Crystal & Symmetry & System & Method & Remark & Result \\
\hline
BaSrMg5Cd5 & Pmmm & - & r2SCAN & - & density 4.752 g/cm3; nearest-neighbor distance averaged over all atoms 3.068 Å; unit cell dimension a 4.848 Å; b lattice parameter 6.181 Å; cell parameter along the c axis 10.60 Å; average first-shell bond length around the Cd site 3.017 Å \\
LaCoPb & P4/nmm & - & LDA & - & cell volume per atom 23 Å^3/atom \\
anti-NiAs-type NbN & - & - & rev-vdW-DF2 & - & electronic DOS in a window of about ±0.2 eV centered on the Fermi energy 0.204 states/eV per atom; average Fermi velocity 4.401 10⁵ m/s \\
RuCo$_2$NiAl$_2$ & P3m1 & - & GAM & doubtful & cell volume per atom 12 Å^3/atom \\
ordered Sr$_{0.5}$Ca$_{0.5}$PbTe$_2$ & Imma & - & HSE06 & - & theoretical band gap E$_g$ 2.4 eV \\
WPdNi2Ge2 & P4mm & +3.38% shear strain between [110] and [001] & HSE06 & - & electronic DOS in a window of about ±0.2 eV centered on the Fermi energy 0.444 states/eV per atom; strain energy E$_s$ 2.923 meV/atom; shear component of the stress tensor 2.068 GPa \\
GdPdGe & P$\bar{6}$2m & - & PBEsol+SOC & - & theoretical band gap E$_g$ 0.0 eV \\
CsTlIn$_2$ICl$_3$ & Cm & - & PET-MAD-S 1.6 (machine-learned potential) & - & cell volume per atom 38 Å^3/atom \\
CuIn2Bi & R3m & -1.2% biaxial strain in the (0001) plane & r2SCAN & - & electronic DOS in a window of about ±0.2 eV centered on the Fermi energy 0.417 states/eV per atom; average Fermi velocity 9.243 10⁵ m/s; average in-plane stress (tensile positive) -0.794 GPa \\
Ge$_3$S$_4$Te$_2$ & P3m1 & (0001) plane strained biaxially by +0.5% & HSE06+D3(BJ) & - & theoretical band gap E$_g$ 0.0 eV \\
Ti$_2$PdAg & Fm$\bar{3}$m & - & PBEsol & - & net spin moment 0.1 Bohr magnetons per atom \\
La$_2$Rh$_4$FeAs$_3$ & P$\bar{4}$m2 & - & r2SCAN & - & theoretical band gap E$_g$ 0.0 eV \\